First-principles data

Calculations on WS2 (space group P63/mmc, no. 194) ((0001) plane strained biaxially by +1%) with GFN1-xTB (tight binding) yield a strain-induced change in total energy of 2.479 meV/atom and an average in-plane normal stress (+ tensile, − compressive) of 2.295 GPa.
With PBE0@PBE, we obtain for α-CdSO4 (ε_[001] = -3%, uniaxial) a calculated direct band gap of 5.931 eV.